Simulation summary

With r2SCAN, we obtain for Zr5Ge4 (P4_12_12) an average Bader volume per Zr atom of 15.8 Å³ and an average Bader volume per Ge atom of 23.7 Å³.